DFT results

Calculations on SO2 (space group Aea2, orthorhombic) (ε_[010] = -2%, uniaxial) with r2SCAN+D3(BJ) yield a calculated band gap Eg of 2.82 eV. Calculations on CsCl-type InPd (ε_biax = +3.6% in the (110) plane, all other strains zero) with GGA-PBEsol yield a reflectivity R(λ = 589 nm) of 54.19 %, a refractive index n (λ = 589 nm) of 1.950, an Im(ñ) at 589 nm of 2.885, a refractive index n (λ = 193 nm) of 1.139 and an Im(ñ) at 193 nm of 2.185. With PET-OMat-S (machine-learned potential), we obtain for Cu4Ag5Ge2Sb (space group P3m1, trigonal) an elastic stiffness c11 of 96.44 GPa, an elastic stiffness c12 of 109.7 GPa, an elastic stiffness c13 of 62.87 GPa, an elastic stiffness c33 of 83.51 GPa and an elastic stiffness c44 of 2.80 GPa. Calculations on PtPd2Yb (space group P4/mmm, tetragonal) (under biaxial strain of -0.8% in the (001) plane) with r2SCAN+D3(BJ)-ATM (remark: doubtful: the average over energy may be far from the value at the Fermi level itself, and can even change the other way) yield a N(E) within ~0.2 eV of EF of 4.404 states/eV per atom. With r²SCAN, we obtain for AlRuSr2Se6 (space group Fm-3m, cubic) a N(E) within ~0.2 eV of EF of 0.533 states/eV per atom, a DOS spin polarization near EF of -30.21 % and a maximum local spin moment of 1.412 Bohr magnetons. Calculations on GeCl3F3Si (space group C2/m, monoclinic) (under an applied pressure of 1 GPa) with r2SCAN+D3(BJ) yield a calculated band gap Eg of 5.40 eV. With r2SCAN+rVV10, we obtain for WSe2 (space group P-6m2, hexagonal) (under an applied pressure of 0.5 GPa) a volume strain εV of -1.307 %. Calculations on NpAsSe (space group P4/nmm, tetragonal) with OFR2 yield a calculated band gap Eg of 0.00 eV. With MACE-MPA-0 (machine-learned potential), we obtain for Bi2Lu6O (space group Fm-3m, cubic) a volume per atom of 23.5 Å³/atom. Calculations on Pt6TaTi5 (space group Cmmm, orthorhombic) with BEEF-vdW (remark: doubtful: it includes the strain energy of another functional's geometry) yield a formation energy of -0.80 eV per atom. Calculations on Cu5Ir (space group P4/mmm, tetragonal) with BEEF-vdW yield a volume per atom of 12.8 Å³/atom. With HSE, we obtain for CuSrCl4 (space group I4/mcm, tetragonal) a calculated band gap Eg of 2.37 eV.